Calculated properties

Formula, Case, Method, Remark, Initial-state Ga 1s binding-energy shift (relative to its element's mean in the defect-free film) [eV], Initial-state Ga 1s binding-energy shift (relative to the same atom without the defect) [eV]
amorphous InGaZnO4, "Ga atom (bonded to 4 O; 3.80 Å from the defect) at an O vacancy (charge 0; the missing O was bonded to 3 In and 1 Ga; nearest metals In at 1.5 Å, In at 2.1 Å, Ga at 2.5 Å, In at 2.8 Å and Ga at 3.5 Å)", DFT (r2SCAN), not checked against measurements; a learned potential made the glass; with the core hole its sign may differ, -0.10, -0.03